DFT results

| Formula | Case | Method | Remark | Thermodynamic threshold energy at 0 K [eV] |
|---|---|---|---|---|
| gas-phase dissociative ionization e⁻ + Ta(O)H(OiPr)2 → TaH(OiPr)2⁺ + O + 2 e⁻ | - | PBE0-D3(BJ)//ωB97X-D3(BJ) | not checked against measurements | 14.12 |
| gas-phase dissociative ionization e⁻ + GeMe(NMe2) → GeMe⁺ + NMe2 + 2 e⁻ | - | ωB97M-V//ωB97X-D3(BJ) | not checked against measurements | 10.14 |
| gas-phase dissociative ionization e⁻ + Mg(iPr-amd)2 → Mg(iPr-amd)⁺ + iPr-amd + 2 e⁻ | iPr-amd: N,N'-diisopropylacetamidinato | r²SCAN-D4//ωB97X-D3(BJ) | not checked against measurements | 10.10 |
| the gas-phase ion-pair formation e⁻ + SiH(vinyl) → SiH⁺ + C2H3⁻ + e⁻ | - | ωB97M-V//ωB97X-D3(BJ) | not checked against measurements | 10.69 |
| gas-phase dissociative electron attachment e⁻ + FeCp(SiH3)(CO)2 → FeCp(SiH3)(CO)⁻ + CO | - | r²SCAN-D4//ωB97X-D3(BJ) | not checked against measurements; the double hybrid and the other functionals disagree | 0.55 |
| polar dissociation of an isolated CF3CHO molecule to CF3⁻ and HCO⁺ by electron impact | parent molecule: trifluoroacetaldehyde | ωB97M-V//ωB97X-D3(BJ) | not checked against measurements | 9.91 |
| gas-phase dissociative electron attachment e⁻ + IrMeF2 → IrMeF + F⁻ | - | CCSD(T)//ωB97X-D3(BJ) | not checked against measurements; a ground state's spin is unsure | 1.17 |
| gas-phase dissociative ionization e⁻ + GaMe2(OEt) → GaMe2 + OEt⁺ (rearranged) + 2 e⁻ | - | CCSD(T)//ωB97X-D3(BJ) | not checked against measurements | 10.54 |
| the gas-phase dissociative electron attachment e⁻ + AsH2Et → AsHEt + H⁻ | - | ωB97M-V//ωB97X-D3(BJ) | not checked against measurements | 2.32 |
| gas-phase dissociative electron attachment e⁻ + PbMe2 → PbMe + CH3⁻ | - | B2GP-PLYP-D3(BJ)//ωB97X-D3(BJ) | not checked against measurements | 1.89 |
| ZrBr2 + Br⁻ channel of DEA to gaseous ZrBr3 | - | CCSD(T)//ωB97X-D3(BJ) | not checked against measurements | 1.31 |
| the gas-phase dissociative ionization e⁻ + MoO2Br2 → MoO2Br⁺ + Br + 2 e⁻ | - | PBE0-D3(BJ)//ωB97X-D3(BJ) | not checked against measurements | 12.81 |